[r2SCAN+SOC] Pb2Si3C3 [Pm, monoclinic]: ΔEf = 0.34 eV per atom